{"compound": "4H-carborundum", "system": "Ga(Si), 4H polytype, charge 0, spin 1/2, on the hexagonal site of Si, about C1 symmetry, nucleus: C with 3 Si at 1.85 to 1.87 Å and 1 Ga at 2.06 Å, with the most spin", "method": "HSE06 hybrid DFT", "smallest-magnitude principal component of the carbon-13 HFC tensor [MHz]": -3.44, "middle principal component of the carbon-13 HFC tensor (ordered by magnitude) [MHz]": -3.55, "¹³C hyperfine principal value A_zz (largest in magnitude) [MHz]": 61.0, "part of the ¹³C hyperfine constant a_iso due to core-electron spin polarization [MHz]": -25.0}
{"compound": "cubic diamond (carbon)", "system": "Cu(C), charge +1, spin 1, about C3v symmetry, nucleus: C with 4 C at 1.53 to 1.55 Å, 3.86 Å from the atom with the most spin, mean of 3 alike", "method": "HSE06 hybrid DFT", "smallest-magnitude principal component of the carbon-13 HFC tensor [MHz]": 8.19, "middle principal component of the carbon-13 HFC tensor (ordered by magnitude) [MHz]": 8.30, "¹³C hyperfine principal value A_zz (largest in magnitude) [MHz]": 14.3, "part of the ¹³C hyperfine constant a_iso due to core-electron spin polarization [MHz]": -1.89}